{"formula": "cubic GeC7", "sg": "P-43m", "case": "neutral point defect C_Ge, germanium-rich, 64 atoms/cell", "xc": "GGA-PBEsol", "remark": "doubtful: it includes the strain energy of another functional's geometry", "ΔEf [eV]": -4.76}
{"formula": "rhombohedral intermetallic Ru2Pt", "sg": "R32", "case": "neutral point defect Va_Pt, platinum-rich, 24 atoms/cell", "xc": "r2SCAN meta-GGA", "ΔEf [eV]": 1.73}
{"formula": "rhombohedral Li2HfWO6 (lithium hafnium tungsten oxide)", "sg": "R3", "case": "neutral point defect W_Li (3-fold site), 40-atom supercell, elemental reference states", "xc": "GGA-PBE", "ΔEf [eV]": 4.54}
{"formula": "triclinic Hf3ZrO8 (hafnium zirconium oxide)", "sg": "P1", "case": "neutral point defect Va_O (site 1 of 8), 36-atom supercell, elemental reference states", "xc": "GGA-PBEsol", "ΔEf [eV]": 6.57}
{"formula": "tetragonal intermetallic LuCu5", "sg": "I-4m2", "case": "neutral point defect Va_Lu, Cu-rich chemical potentials, 24 atoms per supercell, biaxial ε∥ = -2% in (001)", "xc": "WC", "remark": "doubtful: it includes the strain energy of another functional's geometry", "ΔEf [eV]": 2.30}
{"formula": "trigonal Pt3S2Se4", "sg": "P-3m1", "case": "neutral point defect Va_Se (site 1 of 2), 36-atom supercell, elemental reference states", "xc": "PBE+D3(BJ)", "ΔEf [eV]": 1.87}
{"formula": "CdMgTe2", "sg": "P3m1", "case": "neutral Te vacancy (next to 3 Cd and 1 Mg), 36-atom cell, from the pure elements", "xc": "GGA-PBEsol", "ΔEf [eV]": 2.78}
{"formula": "rhombohedral Sb2Se2Te", "sg": "R3m", "case": "neutral point defect Sb_Se (6-fold site), 35-atom supercell at +3% equibiaxial strain parallel to (0001), pure elements as reservoirs", "xc": "MACE-MPA-0+D3(BJ) (machine-learned potential)", "ΔEf [eV]": 1.02}
{"formula": "monoclinic Cd6SSe5", "sg": "Cm", "case": "neutral point defect Va_Cd (site 4 of 6), 24-atom supercell, elemental reference states", "xc": "GGA-PBEsol", "remark": "doubtful: it relaxed to a cell whose proportions differ from the given one's by over 8%", "ΔEf [eV]": 3.42}
{"formula": "ZrTe5", "sg": "Cmcm", "case": "neutral Zr vacancy, 36-atom cell, Te-rich", "xc": "DFT-LDA", "remark": "doubtful: it includes the strain energy of another functional's geometry", "ΔEf [eV]": 1.88}
{"formula": "rocksalt zirconium(III) nitride", "sg": "Fm-3m", "case": "neutral point defect C_i, nitrogen-rich, 32 atoms/cell", "xc": "DFT-LDA", "remark": "doubtful: it includes the strain energy of another functional's geometry", "ΔEf [eV]": 3.82}
{"formula": "cubic CoNi3Si8 (cobalt nickel silicide)", "sg": "Pm-3m", "case": "neutral point defect Va_Ni, 24-atom supercell, elemental reference states", "xc": "r2SCAN meta-GGA", "remark": "doubtful: it includes the strain energy of another functional's geometry", "ΔEf [eV]": 2.81}
{"formula": "beta-lithium alanate", "case": "neutral point defect Al_Li, 60-atom supercell, elemental reference states", "xc": "DFT-LDA", "ΔEf [eV]": 2.93}
{"formula": "Mg6CuSb", "sg": "Amm2", "case": "neutral Cu-on-Sb antisite, 32-atom cell, from the pure elements", "xc": "GGA-PBEsol", "ΔEf [eV]": 0.94}
{"formula": "trigonal MgZnSe2 (magnesium zinc selenide)", "sg": "P3m1", "case": "neutral point defect Se_Zn, 36-atom supercell, elemental reference states", "xc": "MACE-MPA-0 (machine-learned potential)", "ΔEf [eV]": 2.98}
{"formula": "CaV2O6", "sg": "C2/m", "case": "neutral O vacancy (site 1 of 3), 27-atom cell, from the pure elements", "xc": "PW91", "remark": "doubtful: it includes the strain energy of another functional's geometry", "ΔEf [eV]": 4.45}